VP/Si(111) interface; r2SCAN; γ_int 1.62 J/m2